bcc Mo Σ23 asymmetric GB (40.5°, (5 1̄4 3)/(5̄ 1̄3 6)) with an interstitial O atom, 86 sites prescreened with a machine-learned potential, this one at rank 45 from the most stable, 0.66 solute atoms per square nanometre | DFT-r2SCAN | shortest O-Mo contact: 1.96 Å | Bader partial charge on the O solute: -1.21 e | atomic volume of the O solute (Voronoi): 12.2 Å3